Calculated properties

Boltzmann equation in r2SCAN run on β-SiC finished: proportion of κL due to wave-like phonon tunnelling at 300 K (Boltzmann equation, r2SCAN) = 0.66 %, κph anisotropy ratio (max/min, 300 K, r2SCAN-BTE) = 1.00, lattice thermal conductivity along the least conductive direction at 300 K (BTE, r2SCAN) = 491.53 W/(m K), r2SCAN Boltzmann-equation mean phonon linewidth relative to frequency at 300 K = 0.13 %, orientationally averaged κ_lat at 300 K from r2SCAN = 491.5 W/(m K) [lab value: thermal conductivity = 4.9 W/(cm K) (β)]
r2SCAN+rVV10 run on Be11Cd3Te14 (No. 115) finished: volume per atom = 24.9 Å³/atom
Boltzmann equation in r2SCAN+U run on Mn2CaSr3O8 (No. 99) finished: κC/(κP + κC) at T = 300 K (r2SCAN+U phonon BTE) = 12.28 %, mean relative phonon linewidth at 300 K (BTE, r2SCAN+U) = 5.00 %
r2SCAN+rVV10 run on CuIr2Ni2 (No. 12) (remark: the magnetic order is undecided) finished: site magnetic moment (max.) = 0.56 Bohr magnetons, saturation magnetization = 0.33 T, absolute spin polarisation at the Fermi level = 9 %, E(lowest non-FM order) − E(FM) = 4 meV per magnetic atom
DFT-r2SCAN run on Be4PdLi(100) surface (No. 216) finished: γ_surf = 1.98 J m⁻²
DFT-HSE06 run on CdTlSbS3 (No. 31), temperature: 300 finished: component of the lattice thermal conductivity tensor along c at 300 K (DFT-HSE06, BTE) = 0.41 W/(m K)
r2SCAN+U run on Ni3ZnO4 (No. 221) finished: shear modulus of elasticity = 100 GPa, E = 259 GPa
r2SCAN+U run on V2Ti5O13 (No. 2), temperature: 300 (remark: without scattering by spins) finished: largest principal value of the r2SCAN+U BTE lattice thermal conductivity tensor at 300 K = 5.43 W/(m K), average lattice thermal conductivity of the isotopically pure crystal at 300 K (BTE, r2SCAN+U) = 4.70 W/(m K), BTE-calculated LTC along the a axis at 300 K using r2SCAN+U = 4.90 W/(m K), b-axis lattice thermal conductivity κl at T = 300 K from Boltzmann transport theory at the r²SCAN+U level = 4.89 W/(m K), κL along c at 300 K (r2SCAN+U, phonon BTE) = 4.09 W/(m K)
DFT-HSE06 run on InLiP (No. 164) finished: E_f = -0.52 eV/atom
r2SCAN+rVV10 run on CdTe2(111) surface (No. 58) finished: γ_surf = 0.37 J m⁻²
DFT-r2SCAN run on Al8ZnNi6Tb2Si (No. 65) finished: crystallographic density Dx = 6.07 g cm⁻³, density of states at the Fermi level = 0.307 per eV per atom
DFT-r2SCAN run on Na2KPO4 (No. 14) finished: high-frequency dielectric constant = 2.29, lowest optical phonon frequency at Γ = 38 1/cm, highest Γ-point phonon frequency including LO–TO splitting = 1097 1/cm, mean polar phonon frequency = 87 1/cm
r2SCAN+rVV10 run on InPbBa2O6 (No. 225) finished: crystallographic density Dx = 7.58 g cm⁻³, energy relative to competing phases = 75 meV atom⁻¹, cohesive energy (E_coh) = 4.76 eV/atom, density of states at the Fermi level = 0.51 per eV per atom
G0W0 from r2SCAN (with r2SCAN's spin-orbit coupling added) run on KCsI2 (No. 227) finished: calculated Eg^dir (G0W0+SOC) = 6.15 eV, calculated G0W0+SOC direct–fundamental gap difference = 0.00 eV
DFT-HSE06 run on CuCsPTeSe2 (No. 14) finished: BTE-calculated κ_latt in the direction of easiest heat flow at 300 K (DFT-HSE06) = 0.53 W/(m K)
DFT-r2SCAN run on Pt3BeS4 (No. 131) finished: volume per atom = 17.7 Å³/atom